DFT results

Calculations on the (001) surface of Co2Pt (I41/amd) (11.0 Å film) with r²SCAN (remark: doubtful: it includes the strain energy of another functional's geometry) yield a surface energy of 1.86 J/m2.

With HSE06, we obtain for As1 Pt2 Sn1 Sr1(100) surface (P2$_{1}$/m) (9.1 Å film) a WF of 4.05 eV.

With r²SCAN, we obtain for As1 Sc3 Te3(010) surface (P2$_{1}$/m) (9.9 Å film) an ionization potential (IP) of 5.32 eV.

Calculations on Al1 Li1 Se2(110) surface (I$\bar{4}$2d) (6.2 Å film) with r²SCAN yield a surface energy of 0.56 J/m2.

Calculations on Sn substituting for Si (site 5 of 8) in Ge3Si8C (P3m1) (1 in 32) with PBEsol yield a substitutional energy of 0.80 eV.

Calculations on Si(001) surface (P2$_{1}$/m) (15.7 Å film, hydrogen-capped) with r²SCAN yield a conduction band minimum below the vacuum level of 3.84 eV.

Calculations on Hf3 In4 (P4/mbm) with r²SCAN yield an E$_{form}$ of -0.12 eV atom⁻¹.

Calculations on Al4 Ir1 Ni2 Rh1(11$\bar{2}$0) surface (R$\bar{3}$m) (10.4 Å film) with HSE06 (remark: doubtful: it includes the strain energy of another functional's geometry) yield a surface energy of 1.60 J/m2.

With HISS, we obtain for Bi2 Cs1 F7(100) surface (Cmmm) (10.9 Å film) (remark: doubtful: it includes the strain energy of another functional's geometry) a surface energy of 0.24 J/m2.

Calculations on a (110)-oriented slab of Ba1 Zn1 (about 11 Å thick, with Zr for the outermost Ba) with MS-PBEl yield a mean density of states in a window of roughly ±0.2 eV centred on E$_{F}$ of 1.082 states/eV per atom.

With r2SCAN+rVV10, we obtain for Mn substituting for Zn in Cu2ZnGeTe4 (I-4) (1 in 4) a net spin magnetic moment per cell of 5 μ_B and a maximum spin magnetic moment on a single atom of 4.381 μ_B.

Calculations on a 2D sheet of Ca2 I6 Pb1 (P$\bar{3}$1m) (1 layer) with MACE-MPA-0+D3(BJ) (machine-learned potential) yield an E$_{form}$ of -1.58 eV atom⁻¹.

With PBEsol+DMFT, we obtain for La4 Ni3 O8 (Fmmm) a maximum long-time d-shell magnetic moment in the paramagnetic phase of 0.489 μ_B and an instantaneous d-shell moment (maximum over sites) of 1.056 μ_B.

Calculations on $\mathrm{Ga_{Ta}}$ in beta-Ta$_{2}$N (16.7% Ga) with r²SCAN yield a unit-cell edge length a of 5.343 Å, a lattice constant c of 4.864 Å, a doped-site bond distance d$_{avg}$, averaged over the 3 nearest neighbours of 2.411 Å and a change in average atomic volume of 0.968 %.

With HSE06+D3(BJ), we obtain for neutral $\mathrm{Te_{S}}$ (site 2 of 2) in Hf3 S2 Se1 Te3 (Cm) (27-atom cell) a mean density of states in a window of roughly ±0.4 eV centred on E$_{F}$ of 0.087 states/eV per atom.

Calculations on Ir1 La3 Ni2 Zn3 (P$\bar{6}$2m) with HSE06 yield a calculated bandgap energy of 0.00 eV.